According to PBEsol, a Sn atom occupying a Si lattice site in CaPtSi in P2₁3 (1 out of 16) has a ΔE_sub of 0.89 eV. According to r²SCAN, a K atom occupying a Sr lattice site in perovskite O₃SnSr in Pnma (1 out of 8) has a ΔE_sub of 5.12 eV. At the LDA level, a Pb atom occupying an Al lattice site in AlPtRh₂ in I4̄m2 (1 out of 8) (remark: doubtful: it includes the strain energy of another functional's geometry) shows a ΔE_sub of 2.54 eV. According to r²SCAN, a Zr atom occupying a Hf lattice site in Be₁₇Hf₂ in R3̄m (1 out of 4) has a ΔE_sub of -0.11 eV. According to r2SCAN-L, a Cd atom occupying a Ta lattice site in anti-CdI2-type CTa₂ (1 out of 18) (remark: doubtful: it includes the strain energy of another functional's geometry) has a ΔE_sub of 3.67 eV. At the AM05 level, a Ru atom occupying a Fe lattice site in FeGa₃ in P4₂/mnm (1 out of 8) (remark: doubtful: it includes the strain energy of another functional's geometry) shows a ΔE_sub of -0.24 eV. At the PBEsol level, Sb substituting for S (site 4 of 5) in Sn3PtS7Se in Cm (1 in 14) shows a ΔE_sub of 1.43 eV. At the PBEsol level, an As atom occupying a P lattice site (site 5 of 8) in ordered In₀.₈₇₅Ga₀.₁₂₅P in Cm (1 out of 16) shows a ΔE_sub of 0.07 eV. At the LDA level, a Zn atom occupying an Al lattice site (8-fold site) in Al₃Rh₂Ru in P4/mmm (1 out of 12) (remark: doubtful: it includes the strain energy of another functional's geometry) shows a ΔE_sub of 1.36 eV. At the r²SCAN level, Se substituting for As (site 2 of 3) in In5AlN3As3 in Cm (1 in 9) shows a ΔE_sub of -0.61 eV. At the r2SCAN+SOC level, a Zn atom occupying a Pd lattice site (11-fold site) in AsAuPd₅ in P4/mmm (1 out of 20) (remark: doubtful: it includes the strain energy of another functional's geometry) shows a ΔE_sub of -0.24 eV. At the r2SCAN+rVV10 level, a Ru atom occupying a Fe lattice site (site 2 of 2) in Fe₂O₆SnTl in R3 (1 out of 8) (remark: doubtful: it includes the strain energy of another functional's geometry) shows a ΔE_sub of 2.13 eV. According to r2SCAN+rVV10, a Co atom occupying a Pt lattice site (4-fold site) in MnPt₃Si₄Sr₂ in C222 (1 out of 9) (remark: doubtful) has a ΔE_sub of 1.99 eV. According to r²SCAN, an Al atom occupying a Zn lattice site in MnN₄PZn₂ in Fmm2 (1 out of 8) has a ΔE_sub of -2.86 eV. According to r2SCAN+rVV10, a Cd atom occupying an Ag lattice site (site 13 of 17) in Ag₁₇Cu₃ in P1 (1 out of 34) has a ΔE_sub of -0.19 eV. According to PET-MAD-S 1.6 (machine-learned potential), Ir substituting for Rh in RhSn2 in I4/mcm (1 in 8) has a ΔE_sub of 0.52 eV.